Computed values

GGA-PBEsol gives a neutral sulfur self-interstitial in tetragonal CaLa5S8 in No. 82 (supercell size: 28 atoms) a density of electronic states g(E) within roughly 0.4 eV on either side of the Fermi level of 0.079 states/eV per atom.

HSE06 gives Lu substituting for Nb (12-fold site) in Nb5Se4 in I4/m (1 in 15) a density of electronic states g(E) within roughly 0.4 eV on either side of the Fermi level of 0.439 states/eV per atom.

HSE06 gives a neutral selenium self-interstitial in rhombohedral Pd3Se2 in No. 155 (supercell size: 45 atoms) a density of electronic states g(E) within roughly 0.4 eV on either side of the Fermi level of 0.346 states/eV per atom.

r2SCAN+SOC predicts that iron on the platinum site in tetragonal TiNb2Pt in No. 131 (1/8 substitution) has a density of electronic states g(E) within roughly 0.4 eV on either side of the Fermi level of 0.772 states/eV per atom.